Simulation summary

In the lab, CuSbS2 (Pnma) shows an optical gap of 1.5 eV (surface oxidised to antimony oxide, optical measurements).
Q: What does HSE06 give for chalcostibite copper antimony disulfide (-1.2% biaxial strain in the (100) plane)?
A: The computed energy gap is 1.58 eV.

Task: estimate the LDA result for BiIn$_{2}$SbO$_{8}$ in Immm.
Answer: computed energy gap 0.00 eV